DFT results

DFT (PBEsol) gives Sr2CuPdAl6 (space group Amm2) an energy of formation of -0.41 eV/atom.
LAK gives WPtCu (space group P4/nmm) (remark: doubtful: it includes the strain energy of another functional's geometry) an energy of formation of -0.12 eV/atom.
hybrid DFT (HSE06) gives InGa2B2P5 (space group R3m) an energy of formation of -0.11 eV/atom.
RPA@r²SCAN predicts that TiCo3Zn2 (space group P4/mmm) (remark: doubtful: it includes the strain energy of another functional's geometry) has an energy of formation of -0.13 eV/atom.
SevenNet-0 (machine-learned potential) predicts that LiSnBr3 (space group P2_1/m) has an energy of formation of -1.19 eV/atom.
DFT (PBEsol) gives TiZrGe (space group Ima2) an energy of formation of -0.68 eV/atom.
DFT (r2SCAN) gives Sr2TiSnO6 (space group C2/m) an energy of formation of -2.96 eV/atom.
PET-OMat-S (machine-learned potential) gives KCdP (space group P6_3/mmc) an energy of formation of -0.36 eV/atom.
revTPSS gives BeCdSn2As4 (space group I-42m) (remark: doubtful: it includes the strain energy of another functional's geometry) an energy of formation of -0.12 eV/atom.
SG4 predicts that Lu2Sn (space group P6_3/mmc) has an energy of formation of -0.56 eV/atom.
DFT (r2SCAN) predicts that SrCo3AlGa (space group P6_3/mmc) has an energy of formation of -0.07 eV/atom.
DFT (PBEsol) predicts that Tl2SnMg2Te4 (space group C2/m) has an energy of formation of -0.48 eV/atom.
PBEsol+D3(BJ) gives ZnIn3AsSe4 (space group P1) an energy of formation of -0.42 eV/atom.
DFT (PBEsol) predicts that BeZn2CdTe4 (space group P-42m) has an energy of formation of -0.36 eV/atom.
DFT (PBEsol) predicts that CaIr2O6 (space group P-31m) (remark: doubtful) has an energy of formation of -1.32 eV/atom.
GAM predicts that Zn2Ga2Sn2Sb5As (space group C2) has an energy of formation of -0.05 eV/atom.